Rb$_{2}$K$_{2}$BeAs$_{2}$, film, in (11$\bar{2}$0) orientation,, ca. 8 Å thick, in the ordered crystal's own setting, outermost Be sites occupied by Fe
functional: HSE06
largest single-site spin moment (m$_{max}$): 3.422 μ_B

AgAlS2 (P3m1), Hg substituting for Ag, 1 in 9
functional: r2SCAN
substitutional energy: 1.1 eV

CsSnGaF6 (P1), neutral F vacancy (site 6 of 6), 27-atom cell
functional: HSE06
computed largest E$_{g}$ near the Fermi energy: 2.363 eV
computed energy of the lowest unoccupied state relative to the highest occupied state: 1.889 eV
total spin moment per cell: 1 μ_B
largest single-site spin moment (m$_{max}$): 0.132 μ_B

Cs2ThI6 (Fm-3m), (111) slab, d_slab = 13.7 Å
functional: HSE06
CBM depth below vacuum: 2.4 eV

ErAuCu$_{4}$ (#216), substitutional Y impurity at the Er site, 1 out of 4
functional: MACE-MPA-0 (machine-learned potential)
substitutional energy: 0.1 eV

BaPt$_{2}$As$_{2}$ (#139), neutral As vacancy (4-fold site), 30-site supercell, all Δμ = 0 relative to the elemental phases
functional: MACE-MPA-0 (machine-learned potential)
formation energy: 1.1 eV

CdZnSSe (Pmn21), (100) surface, 6.1 Å film
functional: r²SCAN+D4
ionization energy: 6.2 eV

Zr$_{3}$O (#182), substitutional Br impurity at the O site, 1 out of 6
functional: r2SCAN
cell length a: 5.720 Å
unit-cell edge length c: 5.325 Å
avg. dopant–NN distance (6 neighbors): 2.580 Å
relative change in volume per atom: 4.987 %